At the rev-vdW-DF2 level, the band of the twist of GeH2 bonded to two Si (mixed with the wag of GeH2 bonded to two Si; one mode per cell) at the reacting site before the step Cl* + H* → HCl(g) (with both atoms from the first of two neighbouring top atoms that aren't dimerised (SiH-Cl and GeH-H); each site atom also has an outer H) on otherwise H-covered Si(001)-2×1 (2.4 nm² cell) (remark: not checked against measurements) shows an IR intensity per cell with the field normal to the surface of 0.0 km/mol.

At the GGA-PBEsol level, the band of the bend of OH bonded to Si (mixed with the Si-O stretch of OH bonded to Si; 3 modes per cell) at the reacting site after the step O-H* + HfCl4 → O-HfCl3* + HCl on hydroxylated (101) face of α-cristobalite SiO$_{2}$ with 4.9 OH nm⁻² present as single silanols (1.6 nm² cell) (remark: not checked against measurements; the product may have lower forms; less sure, as it couples to atoms that were held) shows an IR intensity per cell with the field normal to the surface of 63 km/mol.